{"formula": "Cu diffusion along the coincidence interface of Ru(0001) with Ta-terminated WC-type TaN(0001)", "case": "matched at 16:13 surface cells, rotated by 13.9°, TaN strained by 2.2% and 2.2%", "xc": "r2SCAN", "remark": "this method missed its lab check; an idealized interface; metastable, as the host can rebuild around the defect", "migration barrier of the pair of substitutional Cu and a vacancy on Ru sites (along [2-1-10]) [eV]": 2.39, "migration barrier of the pair of substitutional Cu and a vacancy on Ru sites (along [01-10]) [eV]": 2.39}